Computed values

trigonal WMo2TaSe8 [P3m1]
functional: SevenNet-0 (machine-learned potential)
remark: doubtful: it includes the strain energy of another functional's geometry
enthalpy of formation: -0.71 eV per atom

triclinic Ag2CdGeS3Te [P1]
functional: PET-OMAD-S (machine-learned potential)
enthalpy of formation: -0.26 eV per atom

triclinic C3S8 [P-1]
functional: PET-OMat-S+D3(BJ) (machine-learned potential)
enthalpy of formation: 0.11 eV per atom

B5N3As2 [Cm]
functional: SOGGA
enthalpy of formation: -0.28 eV per atom

monoclinic Ba2Mg2Sb3 [C2/m]
functional: HSE06 hybrid DFT
enthalpy of formation: -0.99 eV per atom

tetragonal Tl2NiSnTe4 [I-42m]
functional: MACE-MPA-0 (machine-learned potential)
enthalpy of formation: -0.17 eV per atom

rhombohedral V6Pt7 [R-3m]
functional: AM05
remark: doubtful: it includes the strain energy of another functional's geometry
enthalpy of formation: -0.20 eV per atom

monoclinic Pb2HgTe2Cl2 [C2/m]
functional: r2SCAN meta-GGA
enthalpy of formation: -0.67 eV per atom

C6H4BCl3N2Se [C2/m]
functional: rVV10
enthalpy of formation: -0.27 eV per atom

tetragonal Cs2AlH5 [P4/mmm]
functional: r2SCAN+SOC
enthalpy of formation: -0.32 eV per atom

tetragonal NbIr2Co [P4/mmm]
functional: r2SCAN meta-GGA
enthalpy of formation: -0.45 eV per atom

monoclinic Cu2CdSnSTe3 [Cm]
functional: DFT (PBEsol)
enthalpy of formation: -0.22 eV per atom